Calculated properties

We ran PW6B95-D3(BJ)//ωB97X-D3(BJ) on the prereaction complex for MoOF4(g) + Si(CH3)(OSiH3)3(g) → MoO(CH3)F3(g) + SiF(OSiH3)3(g) (singlet; second reactant: a molecular model of a methyl; surface modeled: a low-k organosilicate) (remark: not checked against measurements) and found that its H(298 K) − ΣH(free reactants, 298 K) is -61.9 kJ mol⁻¹. We ran transition-state theory with Eckart tunneling on ωB97M-V//ωB97X-D3(BJ) on the gas-phase oxidative addition Ru(CH2CHCHCH2)(CO)2 + HCl → RuH(CH2CHCHCH2)Cl(CO)2 (remark: this method missed its lab check on rates; part of the path wasn't followed, so the barrier may be higher; overstated, as the saddle lies below the reactants; may be far slower at low pressure) and found that its base-10 logarithm of the limiting high-pressure rate constant k∞ in cm³ molecule⁻¹ s⁻¹ at 100 °C is -10.8, its base-10 logarithm of the limiting high-pressure rate constant k∞ in cm³ molecule⁻¹ s⁻¹ at 200 °C is -11.4, its base-10 logarithm of the limiting high-pressure rate constant k∞ in cm³ molecule⁻¹ s⁻¹ at 300 °C is -11.7 and its base-10 logarithm of the limiting high-pressure rate constant k∞ in cm³ molecule⁻¹ s⁻¹ at 400 °C is -11.9. When the reaction O-H* + SiMe2Cl2 → O-SiMe2Cl* + HCl (SiMe2Cl2 = dichlorodimethylsilane) on methylated a-SiO2 (SiOCH model) with 2.8 Si-CH3 and 1.4 OH per nm² (1.45 nm² supercell) is calculated with r²SCAN+rVV10 (remark: one patch of a glass that a learned potential made; the slab may have a lower form), the Bader charge of the reacting O atom at the transition state is -1.50 e, the Bader charge of the reacting H atom at the transition state is 0.63 e, the Bader charge of the reacting Si atom at the transition state is 2.94 e and the Bader charge of the reacting Cl atom at the transition state is -0.77 e. When P replacing O in wurtzite ZnO [P6_3mc] (charge 0, spin 1/2, about C1 symmetry, nucleus: O with 4 Zn at 1.96 to 1.98 Å, 3.29 Å from the atom with the most spin) is calculated with r²SCAN on HSE06 geometries (remark: in a test radical the isotropic part was over 25% off the all-electron value), the ¹⁷O isotropic hyperfine coupling constant is -9.97 MHz and the anisotropic ¹⁷O hyperfine coupling constant b (A∥ = a + 2b) is -4.93 MHz. When Cd replacing Ga in wurtzite GaN [P6_3mc] is calculated with DD-RSH-CAM (remark: this method missed its lab check), the maximum stable charge state is 1 e and the minimum stable charge state is -1 e. We ran ωB97X-D3(BJ) on the reactant complex of the gas-phase protolysis CuCl + N2H4 → Cu(NH2NH) + HCl (singlet) and found that its Cu-Cl bond length (bond that breaks during the reaction) is 2.09 Å, its MBO of the Cu–Cl bond that breaks in the reaction is 0.97, its H-N bond length (bond that breaks during the reaction) is 1.02 Å, its MBO of the H–N bond that breaks in the reaction is 0.96, its r(Cu–N) for the bond made in the reaction is 1.96 Å and its Mayer bond order of the Cu–N bond formed in the reaction is 0.53. We ran rev-vdW-DF2 on one bromine atom incorporated on the titanium sublattice of Al3Ti at 4.0 Å below the aluminum-terminated (110) face (optimized geometry has Br off its nominal site) (remark: a host atom moved far off its site) and found that its Br height above the topmost atoms of the clean surface is -2.53 Å, its distance of Br from the ideal lattice position is 1.49 Å, its closest bromine–aluminum contact distance is 2.65 Å, its closest bromine–titanium contact distance is 2.91 Å, its partial charge on Br from Bader analysis is -1.00 e and its maximum host-atom displacement Δr_max is 1.23 Å. When one impact of a neutral 4 eV Xe atom on pristine Pt(111) (polar angle of incidence 45°, impact parameters of 1.72 Å and 1.99 Å with respect to two first-layer Pt atoms, surface temperature 0 K, depth counted downward from the top host atom) is calculated with r²SCAN molecular dynamics (remark: one trajectory, not a mean), the nearest-neighbor distance of the projectile at t = 1.3 fs is 4.45 Å, the nearest-neighbor distance of the projectile at t = 27.2 fs is 4.12 Å, the nearest-neighbor distance of the projectile at t = 53.7 fs is 3.65 Å, the nearest-neighbor distance of the projectile at t = 80.2 fs is 3.09 Å, the nearest-neighbor distance of the projectile at t = 107.3 fs is 2.58 Å and the nearest-neighbor distance of the projectile at t = 136.7 fs is 2.32 Å. We ran LAK + Boltzmann transport with a constant mean free path on LuNiSn [Pnma] (r²SCAN geometry, b < a < c setting) (remark: the same calculation in r2SCAN missed its lab check) and found that its 295 K ordinary Hall coeff. (low field, B along a, − for electrons, + for holes) is 4.85 ×10⁻¹⁰ m³/C, its low-field ordinary Hall constant at 295 K for a field applied along the b direction (positive if hole-like) is 0.092 ×10⁻¹⁰ m³/C, its low-field ordinary RH (295 K, H ∥ c) is 2.13 ×10⁻¹⁰ m³/C and its directional mean of the ordinary Hall coefficient for ωcτ ≪ 1 at 295 K (RH < 0 for electrons) is 2.36 ×10⁻¹⁰ m³/C. When the Cl-S pair (Cl_i–S_Si) in diamond cubic Si [Fd-3m] (Cs geometry, charge q = +1) is calculated with r2SCAN, the defect bond length d_Cl-Si from a single-k-point calculation in the 64-site supercell is 2.051 Å, the mean S–Si distance over 3 neighbors of the defect S atom in a 64-site cell with one k-point is 2.323 Å and the total magnetic moment (spin contribution) is 0 μB. We ran r²SCAN+rVV10 on Al on Mo's site in free-standing monolayer 2H-MoSe2 (remark: such values missed their lab check) and found that its (0/+) defect level above the top of the valence band is -0.16 eV, its (0/+) defect level below the bottom of the conduction band is 1.73 eV, its absolute (+1/0) transition level (vacuum level = 0) is -5.74 eV, its (-/0) defect level above the top of the valence band is 0.94 eV, its (-/0) defect level below the bottom of the conduction band is 0.63 eV and its absolute (0/-1) transition level (vacuum level = 0) is -4.64 eV. We ran binary-encounter-Bethe (BEB) theory on Hartree-Fock orbitals with an ωB97M-V threshold on gaseous GaMe2(nPr) (name: dimethyl(propyl)gallium) (remark: not checked against measurements) and found that its k_ion (Maxwellian electrons, kBT = 2 eV) is 3.9e-16 m³/s, its k_ion (Maxwellian electrons, kBT = 3 eV) is 3.2e-15 m³/s, its k_ion (Maxwellian electrons, kBT = 5 eV) is 2.2e-14 m³/s and its k_ion (Maxwellian electrons, kBT = 10 eV) is 1.2e-13 m³/s. When gaseous Ir(dmae)2 (name: bis(2-dimethylaminoethoxo)iridium) is calculated with r²SCAN-D4//ωB97X-D3(BJ) (remark: not checked against measurements; more diffuse functions might bind the anion more; the ion is at best metastable), the adiabatic electron affinity Eea is -0.13 eV and the anion VDE is 0.12 eV. We ran r²SCAN-D4//ωB97X-D3(BJ) on gaseous AlMeBr (name: bromo(methyl)aluminium) (remark: not checked against measurements) and found that its vertical IE is 7.82 eV, its EA_v is 1.01 eV, its adiabatic electron affinity Eea is 1.42 eV and its anion VDE is 1.80 eV. We ran r²SCAN+rVV10 on the reaction 1/2 Cl2(g) → Cl(surface) on initially bare Pd(110), after adsorbing 18.7 Cl per nm² (0.86 nm² cell) (remark: this method missed its lab check; a rebuilt layer, which a real surface needn't reach; its electronic state is in doubt; r2SCAN+rVV10's magnetism here may be an artefact) and found that its cumulative average reaction energy up to this coverage, starting from zero is -1.35 eV and its mean energy change of the reaction on going from 14.0 nm⁻² to this coverage is -0.95 eV. When a surface Ru atom (bonded to 9 Ru, and to 2 C of the adsorbate; 0.1 Å above the adsorbate-free surface's top heavy atom) beside the adsorbed product of the step Pt(MeCp)Me3 → C9H15Pt* + H* (Pt(MeCp)Me3 dissociates at a C-H bond of the ring's methyl) on bare Ru(0001) (coverage 0.99 per nm²) is calculated with r²SCAN+rVV10 (remark: the product may have lower forms), the Ru-Ru bond length (min) is 2.66 Å, the largest bond length d(Ru–Ru) is 2.74 Å, the distance from Ru to the nearest C atom of the adsorbate is 2.32 Å and the maximum bond length r_max(Ru–C_ads) is 2.33 Å. When the etch step *Hf + *OH + HF(g) + NH3(g) → *Hf-F + H2O(g) + NH3(g) (HF turning OH into H2O, with NH3 as the proton's relay) on aminated monoclinic HfO2(001), with 3.8 bridging NH2 and 3.8 bridging OH per nm² (1.06 nm² cell) is calculated with RPBE//r²SCAN+rVV10 (remark: not checked against measurements; the surface is metastable, as it has a lower form), the E_coads of both molecules before reaction (negative if bound) is -0.72 eV. When an ordered monolayer of the thiol C7H8S (R-SH → RS* + H*, R = benzyl, H* on a surface anion) on bare Cu2O(111) (4.84 molecules per nm², 3 per cell) is calculated with BEEF-vdW on rev-vdW-DF2 geometries (remark: this kind of calculation missed its lab check; such changes were mostly too negative; a non-stoichiometric surface may be more stable; the molecules pull a cation off the surface, and may etch it), the work function shift relative to the uncoated surface, from the vacuum potential step in the absence of band bending is -1.43 eV. We ran rev-vdW-DF2//r²SCAN+rVV10 on the etch step (*Si)2GeCl2 + HCl(g) → (*Si)GeCl3 + *SiH (HCl breaking the Ge-Si back bond; once the site has reacted with 1 Cl2) on Si0.5Ge0.5(100)-(2×1), with one Cl on each dimer atom (at a site where one Ge atom starts bonded to Cl at 2.14, Cl at 2.24, Si at 2.37, Si at 2.46 Å, 1.22 nm² cell) (remark: not checked against measurements; includes the strain of a crowded layer; one random arrangement of the alloy) and found that its binding energy of the reactant on the surface before reaction (negative if bound) is -0.17 eV and its reaction energy referenced to the separated reactants is -0.68 eV. When Mo(CO)6 adsorbed on O-precovered Mo(110) (θ = 0.5 ML, threefold hollows, 2×1 structure) (1.12 nm² supercell) is calculated with optB88-vdW//r²SCAN+rVV10 (remark: not checked against measurements), the energy change on adsorption of the intact molecule (negative if bound) is -0.56 eV. We ran PBEsol on wurtzite Al0.75Sc0.25N:Zn (12.5% of cation sites) with compensating N vacancies (4.17% of N sites) (fully relaxed, single Al30Sc12Zn6N46 SQS) (remark: not checked against measurements) and found that its lattice parameter a is 3.263 Å and its cell length c is 4.987 Å. We ran LAK ΔSCF on r²SCAN geometries on an O atom (bonded to 3 Zr at 2.13 to 2.35 Å and 1 Ti at 2.15 Å; 2.2 Å into the monoclinic ZrO2(010) from the electrode's outer plane) in a stack of (010)-oriented monoclinic ZrO2 between two (001)-oriented TiN electrodes (remark: atoms' shifts narrowly missed their lab check; one small model of the interface; the stack has a lower, rebuilt form; the stack's own moments are left out; the oxide's binding energies are probably too high) and found that its O 1s binding energy relative to the Fermi level, calibrated to one measured line is 531.09 eV. When the reaction COH* → CO* + H* on Si-terminated tetragonal WSi2(112) is calculated with rev-vdW-DF2, the TS O···H distance (bond cleavage) is 1.36 Å, the TS imaginary mode frequency with a frozen slab (absolute value) is 1396 1/cm, the net Bader charge of the adsorbate at the transition state is -1.39 e and the change in forward activation energy on including zero-point energy is -0.18 eV. When restructured amorphous InGaZnO4 bearing OH groups, of which 1.7 per nm² have been replaced with chlorine (1.16 nm² surface cell) is calculated with r²SCAN+rVV10 (remark: one patch of a glass that a learned potential made), the number of severed backbonds in the slab cell is 0.0.